At the GGA-PBEsol level, AgCu2C3N3S3 (Cm, monoclinic) shows a bulk modulus B0 of 47 GPa.

At the HISS level, Al3Co2 (P-3m1, trigonal) shows a bulk modulus B0 of 165 GPa.

According to PET-OMat-S (machine-learned potential), Na2KCsTe2 (P4mm, tetragonal) has a bulk modulus B0 of 15 GPa.

According to MACE-MPA-0 (machine-learned potential), W2Ta2CN3 (P3m1, trigonal) has a bulk modulus B0 of 350 GPa.

According to PET-OMAD-S+D3(BJ) (machine-learned potential), AlGa2InAsSb3 (Cm, monoclinic) has a bulk modulus B0 of 55 GPa.

At the GGA-PBEsol level, PbAg2GeS2Se2 (C2, monoclinic) shows a bulk modulus B0 of 41 GPa.

At the MACE-MPA-0 (machine-learned potential) level, RhFeBaP2 (I-4m2, tetragonal) shows a bulk modulus B0 of 77 GPa.

According to MACE-MPA-0 (machine-learned potential), Ag7Co (I4/mmm, tetragonal) (remark: not the ground state) has a bulk modulus B0 of 89 GPa.

According to SevenNet-l3i5 (machine-learned potential), CdSnTeO6 (P312) has a bulk modulus B0 of 103 GPa.

According to r²SCAN, TiNiSi2 (P4/nmm) has a bulk modulus B0 of 141 GPa.

At the GGA-PBEsol level, RuSc4 (I4/m, tetragonal) shows a bulk modulus B0 of 70 GPa.

According to GGA-PBEsol, GaPdV (P-62m, hexagonal) has a bulk modulus B0 of 180 GPa.

According to GGA-PBEsol, InIr2Hf (I4/mmm, tetragonal) has a bulk modulus B0 of 223 GPa.

According to HSE, InAgAuCa (F-43m, cubic) has a bulk modulus B0 of 61 GPa.

According to PET-OMAD-S (machine-learned potential), MoSi2-type PdZr2 has a bulk modulus B0 of 122 GPa.

At the GGA-PBEsol level, PbSnBe2P4 (I-4, tetragonal) shows a bulk modulus B0 of 74 GPa.

At the PET-OMAD-S (machine-learned potential) level, GaIn6SbAs6 (R3m, rhombohedral) shows a bulk modulus B0 of 53 GPa.

At the r²SCAN level, ZrAl2Ga (I4/mmm) shows a bulk modulus B0 of 111 GPa.

According to BEEF-vdW, Al3InSb3As (P3m1, trigonal) has a bulk modulus B0 of 46 GPa.

According to r²SCAN, GaTi3N4 (Pm-3m, cubic) has a bulk modulus B0 of 265 GPa.

According to GGA-PBEsol, Sn4GePb3 (Pmm2, orthorhombic) has a bulk modulus B0 of 38 GPa.

According to GGA-PBEsol, AuBaO4 (P-1, triclinic) (remark: doubtful: it relaxed to a cell whose proportions differ from the given one's by over 8%) has a bulk modulus B0 of 51 GPa.

According to PET-OMAD-S (machine-learned potential), Ti4AuSnC2 (P-6m2) has a bulk modulus B0 of 146 GPa.

At the GGA-PBEsol level, NbPdPt (I4mm) shows a bulk modulus B0 of 238 GPa.